DFT results

DFT-r2SCAN run on ZrGeTe3 (space group Pnma) finished: calculated least direct gap = 0.22 eV, calculated band gap with spin-orbit coupling = 0.10 eV